When Zr6Ga2CN in Amm2 (2 + 2 superlattice) is calculated with SevenNet-0 (machine-learned potential), the formation energy is -0.86 eV/atom.
When YAl2 in Fd-3m is calculated with r2SCAN meta-GGA, the volume is 20.2 Å³/atom.
We ran r2SCAN meta-GGA on W2Pd4CdAu in R-3m (1/1 superlattice) and found that its formation energy is -0.01 eV/atom.
When ZrMnZn3Cu in R3m is calculated with HSE06 hybrid DFT, the magnetic moment is 0.34 μB/atom.